DFT results

compound & space group & method & formation enthalpy [eV per atom] \\
\hline
Li2PtO3 & C2/m & DFT-HSE06 & -1.4 \\
MgTi4C2N3 & Immm & DFT-r2SCAN & -1.4 \\
Ti4MnGeO12 & Cmmm, no. 65 & r²SCAN+U & -2.8 \\
CsWNSe2 & Pbcm & r²SCAN+rVV10 & -0.8 \\
PtTe (platinum telluride) & R-3m, no. 166 & r²SCAN+D4 & -0.4 \\
Sn16PbBe8Mg7P32 & P-4, no. 81 & r²SCANh & -0.3 \\
HfSi5N8 & Cmc21 & DFT-HSE06 & -1.2 \\
Ti28Au12Si2C21 & P-3 & DFT-r2SCAN & -0.8 \\
CrTlGeSeS3 & R-3, no. 148 & DFT-r2SCAN & -0.6 \\
NdMo2Fe10 & Immm & DFT-r2SCAN & 0.1 \\
Mn2Pd5Pb intermetallic & C2/m, no. 12 & DFT-r2SCAN & -0.4 \\
Ac6O5I6 & Pmm2, no. 25 & r²SCAN+rVV10 & -2.9 \\
RbCu2TaSe4 (rubidium copper tantalum selenide) & I-4m2, no. 119 & r²SCAN+rVV10 & -0.8 \\
FePd intermetallic & R-3m, no. 166 & DFT-r2SCAN & -0.1 \\
SrIn2S4 (strontium indium sulfide) & Pnma, no. 62 & r²SCAN+rVV10 & -1.3 \\
K8Sr8BiV7O32 & P1 & DFT-r2SCAN & -2.7 \\